amorphous InGaZnO4, In atom (bonded to 5 O and 1 H; to 5 O without the defect; 1.97 Å from the defect) at interstitial H (charge -1; as H on metal; nearest metals Ga at 1.8 Å, In at 2.0 Å, Ga at 2.9 Å, In at 2.9 Å and In at 3.0 Å) by LAK on r2SCAN geometries (remark: such values missed their lab check, which had only other elements; a learned potential made the glass; usually not the lowest form at this charge) -> C_Q(¹¹⁵In) -222 MHz